1. W3MoS2Se6 (Cm), Ta substituting for W (next to 6 Se), 1 in 6: r2SCAN+D3(BJ) ΔE_sub -0.69 eV
2. orthorhombic InGa3N4 (Pmm2, no. 25), C-on-N substitution (next to 2 Ga and 2 In), site fraction 1/16: HSE06 ΔE_sub 3.29 eV
3. orthorhombic Ir2AuZn4 (Cmmm, no. 65), Al-on-Zn substitution (11-fold site), site fraction 1/16: r²SCAN ΔE_sub -1.03 eV
4. ZrTiPt2Si2 (Pmc21), Cu substituting for Pt (next to 2 Pt, 4 Si, 4 Ti and 2 Zr), 1 in 8: MACE-MPA-0 (machine-learned potential) ΔE_sub 1.47 eV
5. cubic Ru4Cu3O12 (Im-3, no. 204), P-on-O substitution, site fraction 1/24: HSE06 ΔE_sub 1.60 eV
6. monoclinic Sr2GeO4 (P21/c, no. 14), Bi-on-Sr substitution (8-fold site), site fraction 1/8: PBEsol+D3(BJ) (remark: doubtful: it includes the strain energy of another functional's geometry) ΔE_sub 6.71 eV
7. tetragonal SrNiSi3 (I4mm, no. 107), Ge-on-Si substitution (5-fold site), site fraction 1/27: PBEsol ΔE_sub 0.04 eV
8. monoclinic GeSi5 (Cc, no. 9), B-on-Si substitution (site 3 of 5), site fraction 1/60: HSE06 (remark: doubtful) ΔE_sub 1.00 eV
9. orthorhombic Ga2GeO5 (Pnnm, no. 58), P-on-O substitution (site 2 of 4), site fraction 1/20: MS-B86bl (remark: doubtful: it includes the strain energy of another functional's geometry) ΔE_sub 5.04 eV
10. hexagonal YNi2Al3 (P6/mmm, no. 191), Ga-on-Al substitution (site 1 of 2), site fraction 1/18: HSE06 (remark: doubtful: it includes the strain energy of another functional's geometry) ΔE_sub 0.11 eV
11. triclinic MgNb4O10 (P1, no. 1), Ti-on-Nb substitution (site 4 of 4), site fraction 1/8: WC (remark: doubtful: it includes the strain energy of another functional's geometry) ΔE_sub -1.07 eV
12. NbNi5 (F-43m), W substituting for Nb, 1 in 4: rev-vdW-DF2 (remark: doubtful: it includes the strain energy of another functional's geometry) ΔE_sub 1.17 eV
13. tetragonal SrPdSi3 (I4mm, no. 107), As-on-Si substitution (5-fold site), site fraction 1/27: PBEsol ΔE_sub -0.18 eV
14. TaNbCu3Al3 (P4mm), Co substituting for Cu (next to 2 Al, 6 Cu, 2 Nb and 2 Ta), 1 in 12: LDA (remark: doubtful: it includes the strain energy of another functional's geometry) ΔE_sub -0.38 eV
15. monazite-type CaSeO4 (P21/c), N substituting for O (site 4 of 4), 1 in 16: r²SCAN ΔE_sub 4.73 eV
16. Ca2Pt3NiGe4 (C222), Pb substituting for Ge (site 2 of 3), 1 in 12: PET-OMat-S (machine-learned potential) ΔE_sub 1.15 eV
17. AgIn3 (Pm-3m), Sn substituting for In (10-fold site), 1 in 18: LDA (remark: doubtful: it includes the strain energy of another functional's geometry) ΔE_sub 0.07 eV
18. α-PbO2, Bi-on-Pb substitution, site fraction 1/8: PET-OMat-S (machine-learned potential) ΔE_sub -0.59 eV
19. orthorhombic Na5InO4 (Pmmn, no. 59), F-on-O substitution (site 1 of 2), site fraction 1/16: SevenNet-0 (machine-learned potential) ΔE_sub -1.67 eV
20. α-AgGaO2 (R-3m, no. 166), Pb-on-Ga substitution, site fraction 1/13: PET-OMat-S (machine-learned potential) ΔE_sub 3.35 eV
21. Sr5Pd2In (Fmmm), La substituting for Sr (3-fold site), 1 in 20: r2SCAN+SOC (remark: doubtful: it includes the strain energy of another functional's geometry) ΔE_sub -0.08 eV
22. Zr2NiZn3 (P63/mmc), Ta substituting for Zr, 1 in 12: PBEsol ΔE_sub 0.87 eV
23. ZnWO4 (P2/c), Pt substituting for Zn, 1 in 4: r²SCAN ΔE_sub 4.68 eV
24. monoclinic InGaPAs (P2, no. 3), Cd-on-In substitution (site 1 of 2), site fraction 1/6: PET-OMat-S+D3(BJ) (machine-learned potential) ΔE_sub 0.67 eV